Within r2SCAN+rVV10, triclinic Ga3 P4 (space group #1) (no spin) is found to have a calculated band gap of 0.0 eV.
Within HSE06, orthorhombic Cs3 Sb2 Sm1 (space group #49) (remark: 4f levels left out) is found to have a calculated band gap of 1.4 eV.
tetragonal Cd1 Fe2 Te4 (space group #82) was studied in HSE06, where its calculated band gap equals 1.3 eV.
tetragonal Co1 Ti8 V1 (space group #83) was studied in r2SCAN, where its calculated band gap equals 0.0 eV.
Within HSE06, cubic Pb1 Po1 Sr3 Te3 (space group #221) is found to have a calculated band gap of 1.9 eV.
tetragonal Ba1 O24 Sr7 Tc4 Ti4 (space group #123) was studied in r2SCAN, where its calculated band gap equals 1.5 eV.
Within HSE06, monoclinic Ca1 F11 In4 Na15 O9 (space group #6) is found to have a calculated band gap of 1.9 eV.
Within HSE06, NaLiB4O7 (space group Fdd2) is found to have a calculated band gap of 7.9 eV.
rhombohedral Li6 Mn2 N2 O1 S1 (space group #160) was studied in HSE06, where its calculated band gap equals 1.8 eV.
orthorhombic Al1 Mo3 N5 (space group #29) was studied in r2SCAN, where its calculated band gap equals 0.0 eV.
tetragonal Ac1 In1 S1 Se1 (space group #119) was studied in G0W0 with spin-orbit coupling, where its calculated band gap equals 1.0 eV.
Within HSE06, orthorhombic ordered GaSb0.5As0.5 (space group #33) is found to have a calculated band gap of 1.1 eV. Experimentally, GaSb0.5As0.5 (alloy, F-43m) has a band gap of 0.81 eV.
monoclinic Be2 P2 Se4 Si1 Zn3 (space group #8) was studied in HSE06, where its calculated band gap equals 2.5 eV.
tetragonal C2 N1 Sc1 Ti2 (space group #139) was studied in r2SCAN, where its calculated band gap equals 0.0 eV.
Within HSE06, orthorhombic P2 S6 Ti1 (space group #43) is found to have a calculated band gap of 2.4 eV.
Within r2SCANh, orthorhombic Ga1 Na1 Te2 (space group #33) is found to have a calculated band gap of 2.5 eV.